DFT results

When dimethylbis(methylcyclopentadienyl)hafnium adsorbed on a full inhibitor layer of bis(dimethylamino)dimethylsilane (bound by SiMe2(NMe2)2 + H* → SiC4H12N* + C2H7N; 2.1 per nm²), less one molecule per cell, on a-SiO2 with an OH site density of 4.1 sites/nm² (1.45 nm² cell) is calculated with ωB97M-V//r2SCAN+rVV10 (remark: not checked against measurements; one patch of a glass that a learned potential made; the reference layer relaxed to a lower form; the slab has a lower form), the molecular adsorption energy (negative if bound) is -1.05 eV.

When bis(tert-butylimido)bis(dimethylamido)molybdenum adsorbed on a full inhibitor layer of butylphosphonic acid (bound by BuPO3H2 → PC4H10O3* + ½ H2; 5.4 per nm²), less one molecule per cell, on bare W(110) surface (1.48 nm² cell) is calculated with rev-vdW-DF2//r2SCAN+rVV10 (remark: not checked against measurements; the reference layer relaxed to a lower form), the molecular adsorption energy (negative if bound) is -0.60 eV.

We ran optB88-vdW//r2SCAN+rVV10 on 1-hexyne adsorbed on NH2/NH-terminated amorphous Si3N4 (4.3 NH2/nm², 4.3 NH/nm²) (1.16 nm² cell) (remark: not checked against measurements; one patch of a glass that a learned potential made; the slab has a lower form) and found that its molecular adsorption energy (negative if bound) is -0.87 eV.